Computed values

Crystal & Space group & System & Functional & Remark & top zone-centre optical mode [1/cm] & lab value \\
\hline
MoNiAl2 & Fm-3m & +3% biaxial strain in the (001) plane, other dimensions held & HSE03 & without LO-TO splitting & 299 & - \\
HfTi$_6$SiC$_4$ & P$\bar{6}$m2 & - & hybrid DFT (HSE06) & without LO-TO splitting & 685 & - \\
SnPtS$_2$Te$_2$ & P3m1 & - & r²SCAN+D3(BJ) & without LO-TO splitting & 307 & - \\
SnOs$_2$MnSc$_2$ & P$\bar{3}$m1 & - & MACE-MPA-0 (machine-learned potential) & without LO-TO splitting & 232 & - \\
alpha-bismuth ferrite & - & under biaxial strain of -1% in the (0001) plane & hybrid DFT (HSE06) & without LO-TO splitting & 687 & unstrained BiFeO3 (R3c): highest zone-centre phonon = 598.84 cm⁻¹ (E mode, highest Raman-active mode) \\
MoPt3 & Pm-3m & - & DFT-PBEsol & without LO-TO splitting & 172 & - \\
PtV$_3$N & Pm$\bar{3}$m & - & BEEF-vdW & without LO-TO splitting & 696 & - \\
CrB2 & R-3m & on the lattice of MoB2 & DFT-PBEsol & without LO-TO splitting & 897 & - \\
ZnPt$_3$Ag$_2$ & P4/mmm & - & DFT (r2SCAN) & without LO-TO splitting & 216 & - \\
MnEuSbF & Pmmn & under an applied pressure of 3 GPa & DFT (r2SCAN) & without LO-TO splitting & 274 & - \\
Au$_2$LiSbS$_4$ & I$\bar{4}$ & - & DFT-PBEsol & without LO-TO splitting & 349 & - \\
Ag$_8$TiSc & P4/m & - & DFT-PBEsol & without LO-TO splitting & 223 & - \\
barium triselenide & P$\bar{4}$2$_1$m & same cell size and shape as BaTe$_3$ & DFT (r2SCAN) & without LO-TO splitting & 241 & - \\
InGa5B2P8 & R3m & on the lattice of InGa5B2As8 & DFT (r2SCAN) & without LO-TO splitting & 663 & - \\
AlAg$_2$ & Cmmm & - & vdW-DF2 & without LO-TO splitting & 177 & - \\
AlGa$_2$InAs$_4$ & R3m & - & PET-MAD-S 1.6 (machine-learned potential) & without LO-TO splitting & 370 & - \\
ZnNiPdCa$_2$ & Imm2 & under biaxial strain of +1.5% in the (001) plane & PET-OMat-S (machine-learned potential) & without LO-TO splitting & 201 & - \\
Sn$_4$STe$_3$ & R$\bar{3}$m & -1% strain applied along the [11$\bar{2}$0] axis & DFT-PBEsol & doubtful: differences from other cells or methods may come from unequal k-meshes, smearings or other settings; without LO-TO splitting & 184 & - \\
tribromoborane & P6$_3$/m & under an applied pressure of 1 GPa & rVV10 & without LO-TO splitting & 753 & - \\
BeMg$_2$S$_3$ & Cc & - & DFT (r2SCAN) & without LO-TO splitting & 504 & - \\
In$_4$As$_2$NP & Cm & - & MACE-MPA-0 (machine-learned potential) & without LO-TO splitting & 433 & - \\
SnIn$_2$CaO$_6$ & R3 & under an applied pressure of 3 GPa & PET-OMat-S (machine-learned potential) & without LO-TO splitting & 589 & - \\
NbPd4 & I4/m & -1.5% biaxial strain in the (001) plane & DFT-PBEsol & without LO-TO splitting & 208 & - \\
InNbTi$_2$ & P4/mmm & - & PET-OMat-S (machine-learned potential) & without LO-TO splitting & 247 & - \\